3C-SiC [F-43m], beryllium substituting for silicon, 3C polytype, charge 0, spin 1, about C2v symmetry, nucleus: Si with 4 C at 1.86 to 1.89 Å, 3.66 Å from the atom with the most spin, mean of 2 alike by HSE06 (remark: the isotropic part lacks core polarization) -> ²⁹Si a<sub>iso</sub> 3.44 MHz, anisotropic part b of the silicon-29 hyperfine interaction (where A∥ = a + 2b) -0.28 MHz
diamond cubic Si [Fd-3m], complex formed by sulfur on a lattice site and platinum on a lattice site, charge 0, spin 1, about C3v symmetry, nucleus: Si with 4 Si at 2.35 to 2.36 Å, 5.81 Å from the atom with the most spin, mean of 3 alike by HSE06 (remark: the ground state is unsure; sensitive to the k-mesh; the isotropic part lacks core polarization) -> ²⁹Si a<sub>iso</sub> -5.80 MHz, anisotropic part b of the silicon-29 hyperfine interaction (where A∥ = a + 2b) -0.50 MHz